Calculations on ferroelectric orthorhombic ZrO2 (+2.4% [001]/[010] shear strain) with r2SCAN yield a lowest optical phonon at the zone centre (negative if imaginary) of 118.8 cm⁻¹, a mean electronic relative permittivity of 5.039 and a long-wavelength refractive index (mean over directions) of 2.245. When unstrained ZrO2 (phase not stated) is measured, the electronic permittivity is 4.8 (refractive index squared) and the refractive index is 2.1 (at 633 nm). Calculations on ZnLaSi (P-6m2) ((0001) biaxial strain, ε = +2%) with r2SCAN yield a lowest optical phonon at the zone centre (negative if imaginary) of 107.9 cm⁻¹.